formula & case & theory & remark & ΔE_B(Al 2p3/2) relative to the substrate line [eV] \\
\hline
bare α-Al2O3 (0001) substrate & surface Al atom (bonded to 3 O, and to Cl of the adsorbate; 0.5 Å above the adsorbate-free surface's top heavy atom) beside reacted WOCl4 (split into Cl2OW (on Al and O) and 2 × Cl (on Al)), 0.73 nm⁻² coverage & PBEsol ΔSCF on r2SCAN+rVV10 geometries & its lab check passed, but had no case like this; other products may be lower & -0.57 \\
bare AlN(10-10) & surface Al atom (bonded to H and 3 N; 0.1 Å above the adsorbate-free surface's top heavy atom; one of 2 alike) beside reacted trisilylamine (split into H7NSi3 (on N) and 2 × H (on Al)), coverage 1.08 per nm² & PBEsol ΔSCF on r2SCAN+rVV10 geometries & its lab check passed, but had no case like this; other products may be lower & 0.35 \\